Formula  Symmetry  Case  Functional  Theoretical band gap [eV]
rhombohedral KLiTa₂O₆  R3, rhombohedral  +1% [0001] uniaxial strain  HSE06@PBE  4.7